DFT results

Within vdW-DF2, Pb2Sn2Se2TeS (space group Pmm2) (remark: doubtful: the cell and its end members may not have kept one structure) is found to have an alloy formation enthalpy from the Pmm2 parent compounds PbSnSeTe and PbSnSeS of 15.20 meV/atom.